Computed values

Formula & Space group & measured & Theory & Result \\
\hline
PbSnTe₂ & R3m, No. 160 & - & r²SCAN and r²SCAN+rVV10 & refractive index n_⊥ for polarisation normal to c 4.332; refractive index for light polarized along the c axis 4.713 \\
AgZn₂AlSe₄ & I-42m, No. 121 & - & r2SCAN & refractive index n_⊥ for polarisation normal to c 2.525; refractive index for light polarized along the c axis 2.504 \\
AlSiAsS & P3m1, No. 156 & - & r2SCAN & refractive index n_⊥ for polarisation normal to c 2.836; refractive index for light polarized along the c axis 2.268 \\
HgCd₃Te₄ & P-4m2, No. 115 & - & r2SCAN & refractive index n_⊥ for polarisation normal to c 2.970; refractive index for light polarized along the c axis 2.938 \\
Na₄BeAlSi₄O₁₂Cl & I-4, No. 82 & refractive index = 1.496 (tugtupite, at 589 nm, in the basal plane), refractive index = 1.5 (tugtupite, at 589 nm, along c, translucent faceted specimens) & r2SCAN & refractive index n_⊥ for polarisation normal to c 1.498; refractive index for light polarized along the c axis 1.501 \\
AsS2 & C2 & - & r2SCAN & refractive index n_z for z-polarised light 2.283; refractive index for light polarized along the b axis 2.723; index of refraction for a-polarized light 3.003 \\
magnesium indium telluride (MgIn₂Te₄) & I-4, No. 82 & - & r²SCAN and r²SCAN+rVV10 & refractive index n_⊥ for polarisation normal to c 2.734; refractive index for light polarized along the c axis 2.765 \\
BaCaMgAs₂ & Cmc2₁, No. 36 & - & r2SCAN & index of refraction for a-polarized light 2.844; refractive index for light polarized along the b axis 2.861; refractive index for light polarized along the c axis 2.827 \\